Formula; Symmetry; Case; Functional; Remark; Result
NbIr2Co; P4/mmm; Fe substituting for Co, 1 in 8; r²SCAN+rVV10; -; D(E) averaged from about 0.4 eV below to about 0.4 eV above EF 0.551 states/eV per atom
Ti3Ni2Zn; P4/mmm; -; GAM; -; D(E) averaged from about 0.4 eV below to about 0.4 eV above EF 1.321 states/eV per atom
La2CoCuO6; R-3; point defect La_Co^×, 40-atom cell; r2SCAN meta-GGA; doubtful: the cells may be in different spin or electronic states, so their differences needn't come from the stated change; "D(E) averaged from about 0.4 eV below to about 0.4 eV above EF 0.248 states/eV per atom; spin polarisation near the Fermi level -17.30 %; total magnetic moment per cell 5.251 μ_B; highest spin moment of any atom 0.827 μ_B"
zeta′-Au5Sn; -; point defect Y_Au (next to 10 Au and 2 Sn), 1 in 20; DFT (PBEsol); -; D(E) averaged from about 0.4 eV below to about 0.4 eV above EF 0.323 states/eV per atom
Sr2Pd2Ag; P4/mbm; point defect In_Pd, 1 in 12; r2SCAN meta-GGA; -; D(E) averaged from about 0.4 eV below to about 0.4 eV above EF 0.419 states/eV per atom
Cs2NaNbOF5; I4mm; point defect Ta_Nb, 1 in 4; DFT (PBEsol); -; D(E) averaged from about 0.4 eV below to about 0.4 eV above EF 0.295 states/eV per atom
hexagonal Pd2Ge; P-62m; point defect Ag_Pd (11-fold site), 5.56% Ag; DFT (PBEsol); -; D(E) averaged from about 0.4 eV below to about 0.4 eV above EF 0.199 states/eV per atom
Fe6GaGe; P-6m2; -; HSE06 hybrid DFT; -; "D(E) averaged from about 0.4 eV below to about 0.4 eV above EF 0.358 states/eV per atom; spin polarisation near the Fermi level -36.36 %; highest spin moment of any atom 2.860 μ_B"